[r2SCAN + SOC] C10H16FeN6O2 in Cc: valence-band spin splitting = 0.00 meV, energy separation of the spin-split conduction bands = 0.00 meV
[r2SCAN + SOC] GeO4Po in I41/amd: valence-band spin splitting = 0.00 meV, valence-band spin-splitting strength αv = 0.00 eV Å, energy separation of the spin-split conduction bands = 0.00 meV, conduction-band spin-splitting constant α = 0.00 eV Å
[r2SCAN + SOC] ordered Rb0.5K0.5SbS2 in C2: valence-band spin splitting = 0.00 meV, energy separation of the spin-split conduction bands = 19 meV
[r2SCAN + SOC] Ca(OH)Cl in P63mc: valence-band spin splitting = 0.00 meV, energy separation of the spin-split conduction bands = 0.00 meV
[r2SCAN + SOC] Tl2LaAcS4 in P2/m: valence-band spin splitting = 0.00 meV, valence-band spin-splitting strength αv = 0.00 eV Å, energy separation of the spin-split conduction bands = 0.00 meV, conduction-band spin-splitting constant α = 0.00 eV Å
[r2SCAN + SOC] LiScNiSn in F-43m: valence-band spin splitting = 3 meV, energy separation of the spin-split conduction bands = 2 meV
[r2SCAN + SOC] Br3I3K8O in R-3m: valence-band spin splitting = 0.00 meV, valence-band spin-splitting strength αv = 0.00 eV Å, energy separation of the spin-split conduction bands = 0.00 meV, conduction-band spin-splitting constant α = 0.00 eV Å
[r2SCAN + SOC] C8H16N2O2S2 in P21/c: valence-band spin splitting = 0.00 meV, valence-band spin-splitting strength αv = 0.00 eV Å, energy separation of the spin-split conduction bands = 0.00 meV, conduction-band spin-splitting constant α = 0.00 eV Å
[r2SCAN + SOC] AlK3S3 in C2/m: valence-band spin splitting = 0.00 meV, valence-band spin-splitting strength αv = 0.00 eV Å, energy separation of the spin-split conduction bands = 0.00 meV, conduction-band spin-splitting constant α = 0.00 eV Å
[r2SCAN + SOC] Br8KScSn2 in P2/m: valence-band spin splitting = 0.00 meV, valence-band spin-splitting strength αv = 0.00 eV Å, energy separation of the spin-split conduction bands = 0.00 meV, conduction-band spin-splitting constant α = 0.00 eV Å
[r2SCAN + SOC] BrF4NO in I4cm: valence-band spin splitting = 0.00 meV, energy separation of the spin-split conduction bands = 0.00 meV
[r2SCAN + SOC] Hf3Li14O14Rb2 in Immm: valence-band spin splitting = 0.00 meV, valence-band spin-splitting strength αv = 0.00 eV Å, energy separation of the spin-split conduction bands = 0.00 meV, conduction-band spin-splitting constant α = 0.00 eV Å
[r2SCAN + SOC] Ag2AlAsS4 in P1: valence-band spin splitting = 28 meV, energy separation of the spin-split conduction bands = 7 meV, conduction-band spin-splitting constant α = 0.14 eV Å
[r2SCAN + SOC] Li3PaSe6Sn2 in C2/m: valence-band spin splitting = 0.00 meV, valence-band spin-splitting strength αv = 0.00 eV Å, energy separation of the spin-split conduction bands = 0.00 meV, conduction-band spin-splitting constant α = 0.00 eV Å
[r2SCAN + SOC] C4H6N4O3S2 in P-1: valence-band spin splitting = 0.00 meV, valence-band spin-splitting strength αv = 0.00 eV Å, energy separation of the spin-split conduction bands = 0.00 meV, conduction-band spin-splitting constant α = 0.00 eV Å
[r2SCAN + SOC] NSSn in P21/c: valence-band spin splitting = 0.00 meV, valence-band spin-splitting strength αv = 0.00 eV Å, energy separation of the spin-split conduction bands = 0.00 meV, conduction-band spin-splitting constant α = 0.00 eV Å